Pt adatom on suspended single-layer 1H-MoS2 with a single Re_Mo substitution, at the energy maximum along the penetration reaction coordinate
functional: r2SCAN+rVV10
remark: the top is a crossing of two electronic states
minimum Pt–Mo distance: 2.58 angstrom
deformation energy of the sheet: 6.78 eV